mBEEF gives tetragonal AlVPd2 (#123) a density of states within about 0.2 eV of the Fermi energy of 0.812 states/eV per atom and a ⟨v_F⟩ of 3.406 10⁵ m/s. r2SCAN gives YRhPtPd (Pmmm) (on the lattice of ScRhPtPd) a density of states within about 0.2 eV of the Fermi energy of 0.911 states/eV per atom, a ⟨v_F⟩ of 3.857 10⁵ m/s, an unscreened plasma energy averaged over polarisation directions of 5.431 eV and a product of resistivity and electron mean free path, averaged over directions of 7.707 10⁻¹⁶ Ω m².